Computed values

WZr4C5 (space group R-3m); RPBE (remark: doubtful: it includes the strain energy of another functional's geometry); ΔEf -0.71 eV/atom
NbTa2N3 (space group Cm), -2% equibiaxial strain in (001); PBEsol; cell parameter a 7.504 Å; lattice parameter b 2.870 Å; lattice parameter c 5.890 Å; crystal density 13.28 g/cm^3; average nearest-neighbor distance 2.172 Å; shortest Ta nearest-neighbour distance 2.168 Å
FeLi2O3 (space group Cmc21), (100) plane strained biaxially by +2%, remaining dimensions unchanged; PBEsol; net magnetic moment μ 0.00 Bohr magnetons per atom
CdK4P2 (space group R-3m), [11-20] axis strained by +1.6%, remaining dimensions unchanged; r2SCAN; average nearest-neighbor distance 2.917 Å; shortest K nearest-neighbour distance 3.237 Å; maximum first-shell bond length around potassium 4.002 Å
Mg5S4Te (space group I-4m2); PBEsol; ΔEf -1.27 eV/atom
ZrSc2As2Se2 (space group Pmmm); PET-OMat-S (machine-learned potential); K0 83 GPa
Pt2Mo-type Ni2Mo, -1% equibiaxial strain in (001); PBE; density of states within about 0.2 eV of the Fermi energy 0.730 states/eV per atom; average vF 3.727 10⁵ m/s; energy relative to the unstrained structure 3.883 meV atom⁻¹; half-trace of the in-plane stress tensor (compression negative) -5.135 GPa
ZrSi2O (space group Cmmm); LAK; density of states within about 0.2 eV of the Fermi energy 0.287 states/eV per atom